Calculated properties

* orthorhombic C1 Hf1 Nb1 (Pmn2<sub>1</sub>), O interstitial defect (O<sub>i</sub>): DFT (r2SCAN) E<sub>b</sub> of one added O atom 4.40 eV, volume occupied by a single inserted O atom -1.3 Å3, change in total magnetic moment of the cell on adding one O atom 0.00 Bohr magnetons
* monoclinic Cd1 Hg2 Te3 (Cc), O interstitial defect (O<sub>i</sub>): r²SCAN+rVV10 E<sub>b</sub> of one added O atom 0.30 eV, volume occupied by a single inserted O atom 7.4 Å3, change in total magnetic moment of the cell on adding one O atom 0.00 Bohr magnetons
* trigonal Hf2 N3 Sc1 (P-3m1), O interstitial defect (O<sub>i</sub>): revTPSS E<sub>b</sub> of one added O atom 0.27 eV, volume occupied by a single inserted O atom 12.2 Å3, change in total magnetic moment of the cell on adding one O atom 0.00 Bohr magnetons
* Sc2Zn3Ga3 (Pmmm), interstitial O: DFT (r2SCAN) E<sub>b</sub> of one added O atom 2.90 eV, volume occupied by a single inserted O atom 8.7 Å3, change in total magnetic moment of the cell on adding one O atom 0.00 Bohr magnetons
* cubic Rh1 Zn1 (Pm-3m), O interstitial defect (O<sub>i</sub>): DFT (r2SCAN) E<sub>b</sub> of one added O atom -0.39 eV, volume occupied by a single inserted O atom 11.2 Å3, change in total magnetic moment of the cell on adding one O atom 0.00 Bohr magnetons
* rhombohedral B6 Ba6 Ca1 Hf1 O18 (R-3), O interstitial (O<sub>i</sub>): DFT (r2SCAN) E<sub>b</sub> of one added O atom -1.08 eV, volume occupied by a single inserted O atom 14.0 Å3, change in total magnetic moment of the cell on adding one O atom 0.00 Bohr magnetons
* triclinic Cd3 In6 Mg2 (P-1), O interstitial defect (O<sub>i</sub>): DFT (r2SCAN) E<sub>b</sub> of one added O atom 3.64 eV, volume occupied by a single inserted O atom 9.5 Å3, change in total magnetic moment of the cell on adding one O atom 0.00 Bohr magnetons
* rhombohedral B6 Cd1 Hf1 Mg6 O18 (R-3), O interstitial (O<sub>i</sub>): DFT (r2SCAN) E<sub>b</sub> of one added O atom -0.60 eV, volume occupied by a single inserted O atom -18.2 Å3, change in total magnetic moment of the cell on adding one O atom 0.00 Bohr magnetons
* YB4 (P4/mbm), interstitial O: DFT (r2SCAN) E<sub>b</sub> of one added O atom 1.94 eV, volume occupied by a single inserted O atom 8.0 Å3, change in total magnetic moment of the cell on adding one O atom 0.00 Bohr magnetons
* tetragonal Ga2 Ge1 Mg1 N4 (I-42m), O interstitial defect (O<sub>i</sub>): DFT (r2SCAN) E<sub>b</sub> of one added O atom -1.07 eV, volume occupied by a single inserted O atom 10.6 Å3, change in total magnetic moment of the cell on adding one O atom 0.00 Bohr magnetons
* orthorhombic Ag3 Ga1 Mg2 (Cmmm), O interstitial defect (O<sub>i</sub>): DFT (r2SCAN) E<sub>b</sub> of one added O atom 2.88 eV, volume occupied by a single inserted O atom 7.7 Å3, change in total magnetic moment of the cell on adding one O atom 0.00 Bohr magnetons
* Ti3P-type Nb3Si (P42/n), interstitial O: DFT (r2SCAN) E<sub>b</sub> of one added O atom 2.92 eV, volume occupied by a single inserted O atom 7.2 Å3, change in total magnetic moment of the cell on adding one O atom 0.00 Bohr magnetons
* hexagonal Fe1 Ga2 Hf6 (P-62m), O interstitial defect (O<sub>i</sub>): DFT (r2SCAN) E<sub>b</sub> of one added O atom 4.91 eV, volume occupied by a single inserted O atom 7.9 Å3, change in total magnetic moment of the cell on adding one O atom 0.06 Bohr magnetons
* hexagonal Si3 Ti2 Zr3 (P6<sub>3</sub>/mcm), O interstitial defect (O<sub>i</sub>): DFT (r2SCAN) E<sub>b</sub> of one added O atom 6.08 eV, volume occupied by a single inserted O atom -3.2 Å3, change in total magnetic moment of the cell on adding one O atom 0.01 Bohr magnetons
* Sc2ZnN (Cmcm), interstitial O: DFT (r2SCAN) E<sub>b</sub> of one added O atom 5.39 eV, volume occupied by a single inserted O atom 2.5 Å3, change in total magnetic moment of the cell on adding one O atom 0.00 Bohr magnetons
* Nb14S5 (Pnma), interstitial O: DFT (r2SCAN) E<sub>b</sub> of one added O atom 3.28 eV, volume occupied by a single inserted O atom 4.3 Å3, change in total magnetic moment of the cell on adding one O atom 0.00 Bohr magnetons
* V8C7 (P4332), interstitial O: DFT (LDA) E<sub>b</sub> of one added O atom 2.76 eV, volume occupied by a single inserted O atom 1.2 Å3, change in total magnetic moment of the cell on adding one O atom 0.00 Bohr magnetons
* tetragonal Be3 O4 Zn1 (I-42m), O interstitial (O<sub>i</sub>): DFT (r2SCAN) E<sub>b</sub> of one added O atom -2.64 eV, volume occupied by a single inserted O atom 9.0 Å3, change in total magnetic moment of the cell on adding one O atom 0.00 Bohr magnetons
* monoclinic Au1 Ge2 Sr2 (C2/m), O interstitial defect (O<sub>i</sub>): DFT (r2SCAN) E<sub>b</sub> of one added O atom 3.63 eV, volume occupied by a single inserted O atom 2.1 Å3, change in total magnetic moment of the cell on adding one O atom 0.00 Bohr magnetons
* monoclinic Co1 Ni3 Si4 (P2<sub>1</sub>/m), O interstitial defect (O<sub>i</sub>): DFT (r2SCAN) E<sub>b</sub> of one added O atom 0.26 eV, volume occupied by a single inserted O atom 7.9 Å3, change in total magnetic moment of the cell on adding one O atom 0.00 Bohr magnetons
* trigonal Al1 Co2 Si2 (P-3m1), O interstitial defect (O<sub>i</sub>): DFT (r2SCAN) E<sub>b</sub> of one added O atom 1.29 eV, volume occupied by a single inserted O atom 8.6 Å3, change in total magnetic moment of the cell on adding one O atom 0.00 Bohr magnetons
* monoclinic Cd5 Hg1 O6 (C2/m), O interstitial (O<sub>i</sub>): DFT (r2SCAN) E<sub>b</sub> of one added O atom -1.25 eV, volume occupied by a single inserted O atom 15.2 Å3, change in total magnetic moment of the cell on adding one O atom 0.00 Bohr magnetons
* monoclinic Ge3 Si1 Ti4 (P2<sub>1</sub>/m), O interstitial defect (O<sub>i</sub>): DFT-PBEsol E<sub>b</sub> of one added O atom 1.83 eV, volume occupied by a single inserted O atom 9.2 Å3, change in total magnetic moment of the cell on adding one O atom 0.00 Bohr magnetons
* monoclinic C5 Ta1 Ti5 (C2/m), O interstitial defect (O<sub>i</sub>): DFT (r2SCAN) E<sub>b</sub> of one added O atom 5.81 eV, volume occupied by a single inserted O atom -0.3 Å3, change in total magnetic moment of the cell on adding one O atom 0.00 Bohr magnetons